* single Mo atom adsorbed on a pseudomorphic Pt bilayer on Ru(0001): r2SCAN+rVV10 (remark: not checked against measurements; the adatom is metastable, as it's lower once it enters or rearranges the surface; functionals disagree on its spin; the added element's arrangement is assumed) hopping diffusion barrier in the easiest direction 0.159 eV
* originally pristine α-quartz SiO$_{2}$(0001) siloxane surface that has adsorbed 3.5 HF per square nanometer, reaction HF(g) → HF(surface, split or whole), simulation cell with a 1.44 nm² cross-section parallel to the surface: r2SCAN+rVV10 (remark: not checked against measurements; a rebuilt layer, which a real surface needn't reach) mean reaction energy (from zero up to this coverage) -1.31 eV, mean reaction energy (from 2.8 per nm² up to this coverage) -1.36 eV
* gaseous [ZnFCl]2: PBE0-D3(BJ) Zn-F distance (centre to ligand) 1.920 Å, Zn-Cl distance (centre to ligand) 2.076 Å, intrinsic atomic orbital charge on the central Zn 1.47 e, Bader charge on the central Zn 1.30 e, distance between the two central atoms 2.918 Å
* lithium–tellurium neutral-atom pair in isolation, lowest electronic state found, relative to the separated-atom limit: scalar-relativistic PBE0 (remark: not checked against measurements) interaction energy (1.4 Å apart) 7.466 eV, interaction energy (1.5 Å apart) 4.650 eV, interaction energy (1.6 Å apart) 2.594 eV, interaction energy (1.8 Å apart) 0.045 eV, interaction energy (2 Å apart) -1.537 eV
* β-Si3N4(0001) with 6.0 NH2 and 6.0 NH per nm², C atom (in C8H8O2Ru; bonded to H, 2 C and Ru; C-C 1.43 to 1.51 Å, C-Ru 2.23 Å; one of 2 alike) of the adsorbed product of the step Ru(chd)(CO)3 → Ru(chd)(CO)2* + CO (chd = 1,3-cyclohexadiene), coverage 0.67 per nm²: PBEsol ΔSCF on r2SCAN+rVV10 geometries (remark: not checked against measurements; the product may have lower forms) core-level C 1s binding-energy shift (relative to C bonded to H, 2 C and Ru in gaseous Ru(chd)(CO)3, 1.43, 1.51 and 2.22 Å from its heavy neighbours) -2.17 eV
* 4H-polytype SiC, (0001) surface with bilayer steps, remaining dangling bonds terminated by H, reaction H(g) + SiH2Cl* → SiH2* + HCl(g) (abstraction by a radical) at a surface C atom at a step's edge, H bonded to a neighbouring C, A = 2.62 nm² per cell: RPBE//r2SCAN+rVV10 (remark: not checked against measurements; other bonds change too) reaction energy (from the separated reactants to the separated products) -0.49 eV
* hexagonal BN, Pd interstitial: HSE06 (remark: a lower state may be missing; this method missed its lab check) lowest stable charge -2 e
* polar o-HfO$_{2}$ co-doped on the cation sublattice with Y (12.5%) and Nb (12.5%), zero external stress, random alloy modelled by one Hf$_{24}$Y$_{4}$Nb$_{4}$O$_{64}$ SQS: r2SCAN+rVV10 (remark: not checked against measurements) mean optical permittivity 4.88
* non-crystalline InGaZnO$_{4}$ formed by cooling at 270 kelvin per picosecond, Zn atom (bonded to 4 O; 3.51 Å from the defect) at interstitial H (charge -1; as H on metal; nearest metals Zn at 1.7 Å, In at 1.9 Å, Ga at 2.9 Å, In at 3.1 Å and Ga at 3.5 Å): r2SCAN (remark: not checked against measurements; a learned potential made the glass; usually not the lowest form at this charge; includes a lasting rearrangement of the glass; without the cell's charged background, about 0.2 eV higher per unit of positive charge; with the core hole its sign may differ) initial-state Zn 1s binding-energy shift (relative to its element's mean in the defect-free film) -0.41 eV, initial-state Zn 1s binding-energy shift (relative to the same atom without the defect) -0.01 eV
* cubic Si [Fd-3m], interstitial B at the Frank partial of interstitial type, Burgers vector 1/3⟨111⟩, line along ⟨110⟩, fault plane (111), core structure: 5/7 ring, with every atom fourfold, one defect per 15.4 Å of line: r2SCAN distance from B to its nearest atom (in the bulk, charge +1) 2.02 Å, Löwdin charge of B (in the bulk, charge +1) -0.68 e
* the reaction C2H5* → CH3* + CH2* on Si-terminated TaSi2(10-12): harmonic transition-state theory on optB88-vdW//rev-vdW-DF2 (remark: the same calculation in rev-vdW-DF2 missed its lab check on barriers; the surface itself rearranges) log10 of the backward rate constant in s⁻¹ (300 °C, per site at unit coverages) -4.0
* clean w-ZnO(10-10), reaction Zn* + CH3SH(g) → Zn(SCH3)* + H* (on O) at a top Zn atom (originally bonded to 3 O), simulation cell with a 1.34 nm² cross-section parallel to the surface: ωB97M-V//r2SCAN+rVV10 (remark: not checked against measurements) reaction energy of the ligand's uptake -2.03 eV